Calculations on an O-vacancy defect with NH added, near the a-Al<sub>2</sub>O<sub>3</sub>/a-InGaZnO<sub>4</sub> heterointerface (2.4 Å into the a-InGaZnO<sub>4</sub> from interface 1) with HSE06 (remark: one site in one model; not checked against measurements) yield an energy released on binding a free NH radical (positive if bound), charge +1 throughout of 3.57 eV and an energy released on binding a free NH radical (positive if bound), charge 0 throughout of 5.01 eV.

Calculations on the oxygen vacancy after NH addition in the near-interface region of an all-amorphous SiO<sub>2</sub>-on-InGaZnO<sub>4</sub> stack (model #2) (0.5 Å into the a-InGaZnO<sub>4</sub> from interface 2) with HSE06 (remark: one site in one model; the passivant doesn't stay bonded at the defect; not checked against measurements) yield an energy released on binding a free NH radical (positive if bound), charge +1 throughout of 4.91 eV.

With HISS, we obtain for an O-vacancy defect with NH added, near the a-HfO<sub>2</sub>/a-In<sub>2</sub>O<sub>3</sub> heterointerface (1.0 Å into the a-HfO<sub>2</sub> from interface 1) (remark: one site in one model; a lower structure may be missing; not checked against measurements) an energy needed to detach the bound NH as a free radical when the Fermi level lies at the conduction band minimum (CBM) of amorphous In<sub>2</sub>O<sub>3</sub> of 4.13 eV.

With r2SCAN, we obtain for an O-vacancy defect with NH added, near the a-HfO<sub>2</sub>/a-InGa<sub>3</sub>Zn<sub>2</sub>O<sub>8</sub> heterointerface (0.7 Å into the a-InGa<sub>3</sub>Zn<sub>2</sub>O<sub>8</sub> from interface 1) (remark: one site in one model; a nearby site is lower; a lower state of another sort isn't counted; a lower structure may be missing; not checked against measurements) an energy needed to detach the bound NH as a free radical when the Fermi level lies at the conduction band minimum (CBM) of amorphous InGa<sub>3</sub>Zn<sub>2</sub>O<sub>8</sub> of 3.65 eV.